crystal & case & functional & remark & result \\
\hline
5-layer stack of WS2 in AbA CaC AbA BaB AcA stacking & stacking listed bottom to top, anions in uppercase & HSE06 on r2SCAN+rVV10 geometries & not checked against measurements & valence band maximum relative to the vacuum above (at Γ) -5.584 eV; share of the valence band maximum on layer 1 from the bottom 4 %; share of the valence band maximum on layer 2 from the bottom 20 %; share of the valence band maximum on layer 3 from the bottom 36 %; share of the valence band maximum on layer 4 from the bottom 31 %; share of the valence band maximum on layer 5 from the bottom 9 % \\
T-phase (P42/nmc) ZrO$_{2}$ (110) film with 6 layers of metal ions and vacuum on both sides & indexed with a = 3.6 Å, b = 3.6 Å, c = 5.2 Å, no adsorbates & r2SCAN+rVV10 & not checked against measurements; it may have no barrier to the lower form; only metastable & surface stress along the cell's 5.08 Å edge (positive if tensile) 3.92 N/m; surface stress perpendicular to the cell's 5.08 Å edge (positive if tensile) 6.22 N/m; magnitude of the shear surface stress along the cell's 5.08 Å edge 0.03 N/m \\